Simulation summary

DFT-r2SCAN gives Hg3PtSn8 (Pm-3m) a lowest Γ-point phonon frequency excluding acoustic modes (imaginary reported as negative) of 25.85 cm-1.

DFT (LDA) gives PbTiS2Se2 (P3m1) an enthalpy of formation of -0.61 eV/atom.

SevenNet-l3i5 (machine-learned potential) predicts that Y2InC (R-3m) has a cell volume per atom of 22.5 A^3/atom.

DFT-r2SCAN predicts that InGaB4N6 (Cm) has an electron effective mass m* of 0.44 m₀.

DFT-r2SCAN gives TaWMo2 (Cmmm) an EPC constant λ of 0.207 and a mean free path of electrons at 300 K of 22.81 nm.

HISS predicts that TiMoPt6 (P4/mmm) has a magnetization M of 0.29 Bohr magnetons per atom.

DFT-HSE06 predicts that RbLaAu2Br6 (R3) has a calculated band-gap energy of 1.18 eV.

DFT-r2SCAN gives MnPd2In (Fm-3m) (at 5 gigapascals) a magnetization M of 1.10 Bohr magnetons per atom.

DFT-r2SCAN predicts that Sc2InGaN4 (R3m) has a ρ of 6.131 g/cm^3, a ⟨dNN⟩ of 2.217 Å, a lattice parameter along the a axis of 3.174 Å, a c-axis lattice parameter of 30.78 Å and a mean bond length between the Ga site and its 6 nearest neighbours of 2.175 Å.

PBE0+SOC gives LuSc3GaN5 (R3m) a calculated band-gap energy of 1.98 eV.

DFT-HSE06 gives IrCu3 (P63/mmc) an enthalpy of formation of 0.19 eV/atom.

mBJ gives silicon diselenide (Ibam) a calculated direct gap Eg,dir of 2.264 eV.

DFT-PBEsol gives MgCdPbSiPAs3 (P1) an enthalpy of formation of -0.11 eV/atom.

PET-OMat-S+D3(BJ) (machine-learned potential) gives GaPSe4 (P-42c) (remark: doubtful: it relaxed to a cell whose proportions differ from the given one's by over 8%) an isotropic shear modulus μ (Hill approximation) of 12.59 GPa, an E_Hill of 31.22 GPa, an elastic modulus C11 of 76.44 GPa, an elastic modulus C12 of -2.46 GPa, an elastic modulus C13 of 7.11 GPa and an elastic modulus C33 of 23.78 GPa.

WC predicts that MnCoNiMg (F-43m) has a magnetization M of 1.02 Bohr magnetons per atom.

DFT-PBEsol gives Sb2Te5 (Fdd2) (fixed As2Te5 cell) a ⟨dNN⟩ of 2.773 Å and a mean bond length between the Sb site and its 3 nearest neighbours of 2.865 Å.